formula & symmetry & case & functional & remark & result \\
\hline
ordered GeSe0.75S0.25 & P-1, No. 2 & point defect C_Ge, an ordered alloy, on the 2i site with 3 Se neighbours at a mean 2.55 Å & HSE06 & - & zero phonon line (electron capture at charge +1) 0.81 eV; relaxation energy (electron capture at charge +1) 0.36 eV; mean phonon energy (electron capture at charge +1) 19 meV; lower bound on the Huang Rhys factor (electron capture at charge +1) 18.6; classical barrier to nonradiative capture (electron capture at charge +1) 0.14 eV; emission peak if radiative (electron capture at charge +1) 0.45 eV \\
polar orthorhombic (Pca21) HfO2 with Gd on 12.5% of the cation sites and Nb on 12.5% of the cation sites & - & stress-free, one quasi-random Hf24Gd4Nb4O64 cell & r2SCAN+rVV10 & - & mean Born effective charge of Gd 4.05 e; mean Born effective charge of Hf 5.26 e; mean Born effective charge of Nb 6.20 e; mean Born effective charge of O -2.61 e \\
(2×2)-O_fcc/Ir(111) at θ_O = 0.25 & - & Ta atom (in Cl4Ta; bonded to 4 Cl, and to O and 2 Ir of the surface) of reacted TaCl5 (split into Cl4Ta (on Ir and O) and Cl (on Ir)), coverage 0.98 per nm² & RPBE ΔSCF on r2SCAN+rVV10 geometries & not checked against measurements; other products may be lower; less sure for a transition metal in a compound & core-level Ta 4f7/2 binding-energy shift (relative to Ta bonded to 5 Cl in gaseous TaCl5, after adding the adsorbate-free surface's work function) -3.70 eV \\
Sb in place of one Ni atom 3.8 Å below the Si-terminated NiSi2(111) surface & - & - & rev-vdW-DF2 & this method missed its lab check on pure metals; metastable, as a structure with a displaced host atom lies lower & substitution energy (Sb taken from gaseous SbH3 minus 3/2 H2, Ni returned to ferromagnetic solid Ni) 3.74 eV \\
Se-doped InAs (F-43m, 6.25% of As sites substituted, 1.1×10²¹ cm⁻³) & - & periodic array of neutral dopants, at the undoped r2SCAN+rVV10 lattice, no spin-orbit coupling & LAK on r2SCAN geometries & not checked against measurements & dopant scattering potential for electrons (rms matrix element times cell volume, between states 1.03 Å⁻¹ apart and 1.19 eV from the band edge) 40 eV Å³ \\
gas-phase dissociative electron attachment e⁻ + BMe2(O2CH) → BMe2 + O2CH⁻ & - & - & r2SCAN-D4//ωB97X-D3(BJ) & not checked against measurements & thermochemical threshold energy at 0 K 2.04 eV \\
a-HfO2 with a surface OH coverage of 6.7 per nm² & - & reaction O-H* + HfCp2Cl2 → O-Hf(C5H5)2Cl* + HCl (HfCp2Cl2 = dichlorobis(cyclopentadienyl)hafnium), 1.19 nm² cell & optB88-vdW//r2SCAN+rVV10 & r2SCAN+rVV10 missed its lab check on barriers; one patch of a glass that a learned potential made & activation barrier (from the adsorbed state) 0.82 eV; transition-state energy (relative to the separated reactants) -0.68 eV \\
gaseous WO(OH)⁻ & - & triplet, anion of: hydroxooxotungsten & B2GP-PLYP-D3(BJ)//ωB97X-D3(BJ) & the singlet is spin-contaminated, so the true gap is probably about twice this; a ground state's spin is unsure & electronic energy of the singlet relative to the triplet 0.27 eV \\